Calculated properties

LDA gives MgScNO (P4/mmm) a volume per atom of 10.1 Å³ per atom.
r²SCAN gives Pt3Ni2Au (P4/mmm) (at 2.5 GPa) a D(E) averaged from about 0.2 eV below to about 0.2 eV above E_F of 0.827 states/eV per atom, a spin polarization around the Fermi energy of -58.68 % and a largest single-site spin moment (m_max) of 1.015 μ_B.
LDA gives ZnPbSSe (No. 186) a volume per atom of 26.4 Å³ per atom.
PET-MAD-S 1.6 (machine-learned potential) predicts that ZnCsSb (No. 194) has a volume per atom of 36.3 Å³ per atom.